CsPa(PO4)2 (space group P-3, No. 147) was studied in r²SCAN, where its distance to the next valence band equals 0.00 eV.
MnSn2Br6 (space group C2/m, No. 12) was studied in r²SCAN+U+rVV10, where its distance to the next valence band of its spin equals 0.00 eV.